DFT-HSE06 predicts that rhombohedral perovskite LaCuO3 (under biaxial strain of +0.5% in the (0001) plane) has a D(E) averaged from about 0.2 eV below to about 0.2 eV above E_F of 0.161 states/eV per atom.
DFT (LDA) predicts that PdNi2InSb (P3m1) (+3% biaxial strain in the (0001) plane) has a D(E) averaged from about 0.2 eV below to about 0.2 eV above E_F of 0.566 states/eV per atom.
N12 predicts that Sr2Ag2PSb (P-6m2, No. 187) has a D(E) averaged from about 0.2 eV below to about 0.2 eV above E_F of 0.052 states/eV per atom.
N12 predicts that Mo4Co3Pt3 (P3m1) has a D(E) averaged from about 0.2 eV below to about 0.2 eV above E_F of 1.110 states/eV per atom, a spin polarization near the Fermi level of -24.31 % and a largest local magnetic moment (spin contribution) of 1.743 Bohr magnetons.
DFT-HSE06 gives Ti2S3 (R-3, No. 148) (+3% strain along [11-20], no Poisson relaxation) a D(E) averaged from about 0.2 eV below to about 0.2 eV above E_F of 0.378 states/eV per atom, an E_strain of 7.857 meV atom⁻¹ and a uniaxial stress (tension positive) of 4.549 GPa.
HSE06+D3(BJ) gives TaTi2S2Se4 (Cm, No. 8) a D(E) averaged from about 0.2 eV below to about 0.2 eV above E_F of 0.312 states/eV per atom.
DFT-HSE06 predicts that La3Mg4Lu (P4/mmm, No. 123) (under biaxial strain of +0.75% in the (001) plane) has a D(E) averaged from about 0.2 eV below to about 0.2 eV above E_F of 0.952 states/eV per atom, an E_strain of 0.518 meV atom⁻¹ and a mean in-plane stress (negative in compression) of 0.328 GPa.
DFT-HSE06 predicts that TaWIrNi5 (Amm2, No. 38) has a D(E) averaged from about 0.2 eV below to about 0.2 eV above E_F of 0.333 states/eV per atom.
DFT-r2SCAN predicts that ZrMo2Se4Te2 (Cm) (+3% biaxial strain in the (010) plane) has a D(E) averaged from about 0.2 eV below to about 0.2 eV above E_F of 0.416 states/eV per atom.
WC predicts that ZrNi5Ag2 (I4/mmm, No. 139) has a D(E) averaged from about 0.2 eV below to about 0.2 eV above E_F of 0.614 states/eV per atom.
r²SCAN+D3(BJ) gives In2O (R-3m, No. 166) a D(E) averaged from about 0.2 eV below to about 0.2 eV above E_F of 0.187 states/eV per atom.
DFT-r2SCAN predicts that Nb6V (R-3, No. 148) has a D(E) averaged from about 0.2 eV below to about 0.2 eV above E_F of 1.440 states/eV per atom.
SCAN gives Mg3AlSn4 (Pmmm, No. 47) a D(E) averaged from about 0.2 eV below to about 0.2 eV above E_F of 0.405 states/eV per atom.
DFT-PBEsol predicts that Ta2Co (I4/mcm, No. 140) (under biaxial strain of -1% in the (110) plane) (remark: doubtful: the average over energy may be far from the value at the Fermi level itself, and can even change the other way) has a D(E) averaged from about 0.2 eV below to about 0.2 eV above E_F of 0.813 states/eV per atom.
DFT-HSE06 predicts that Cu2Al3 (P-3m1) (+2.4% uniaxial strain along [1-100]) has a D(E) averaged from about 0.2 eV below to about 0.2 eV above E_F of 0.198 states/eV per atom.
DFT-PBEsol predicts that Sr3C (Cmme) (at 2 GPa) has a D(E) averaged from about 0.2 eV below to about 0.2 eV above E_F of 1.074 states/eV per atom.
DFT (LDA) gives Cd6Rh2Pt (P-3m1, No. 164) a D(E) averaged from about 0.2 eV below to about 0.2 eV above E_F of 0.408 states/eV per atom.
DFT-r2SCAN gives Nb3W2 (I4/mmm, No. 139) a D(E) averaged from about 0.2 eV below to about 0.2 eV above E_F of 0.815 states/eV per atom, an arithmetic mean of the Voigt and Reuss shear moduli of 54.01 GPa, a VRH-averaged elastic modulus E of 150.0 GPa, a c11 of 352.1 GPa, a c12 of 160.2 GPa and a c13 of 162.6 GPa.
DFT-PBEsol predicts that WIr (Cmmm) (+3% shear strain between [001] and [100]) has a D(E) averaged from about 0.2 eV below to about 0.2 eV above E_F of 0.720 states/eV per atom, an average band velocity magnitude at E_F of 4.358 10⁵ m/s, an E_strain of 7.467 meV atom⁻¹ and a shear stress component of 5.334 GPa.
HSE12 predicts that Cu2NiAl3 (P4/mmm, No. 123) has a D(E) averaged from about 0.2 eV below to about 0.2 eV above E_F of 0.138 states/eV per atom.
DFT-HSE06 gives La2CoLiC (P4/mmm, No. 123) a D(E) averaged from about 0.2 eV below to about 0.2 eV above E_F of 0.368 states/eV per atom, an arithmetic mean of the Voigt and Reuss shear moduli of 40.77 GPa, a VRH-averaged elastic modulus E of 104.4 GPa, a c11 of 163.3 GPa, a c12 of 27.01 GPa and a c13 of 20.76 GPa.
DFT-HSE06 predicts that Hf6AlGaN (P3m1, No. 156) (at the lattice parameters of Hf6InGaN) has a D(E) averaged from about 0.2 eV below to about 0.2 eV above E_F of 0.608 states/eV per atom.
DFT (LDA) gives NbSnPtSe6 (R3, No. 146) (at the lattice parameters of NbSnPtS6) a D(E) averaged from about 0.2 eV below to about 0.2 eV above E_F of 0.478 states/eV per atom.
optB86b-vdW gives Hf2TaS5Te (P3m1, No. 156) a D(E) averaged from about 0.2 eV below to about 0.2 eV above E_F of 0.365 states/eV per atom.